Within r2SCAN+rVV10, NaAuTe (P2$_{1}$/m) is found to have a net magnetic moment of 0.00 μB/atom.

K$_{2}$CdI$_{2}$F$_{2}$ (I4/mmm) was studied in r2SCAN+rVV10, where its change of the mean refractive index with pressure equals 27.18 10⁻³ per GPa, its largest stress-optic coefficient equals 10.08 per TPa and its largest acousto-optic figure of merit for longitudinal sound equals 29.1 10⁻¹⁵ s³/kg.

TlBiF$_{4}$ (C2/m) was studied in HSE06, where its calculated band gap equals 4.48 eV.

Within r2SCAN with independent particles and HSE06's gap, at long wavelengths, In$_{2}$(BF$_{4}$)F (P-1) is found to have a long-wave birefringence by independent particles of 0.603 and a long-wave refractive index by independent particles of 1.95.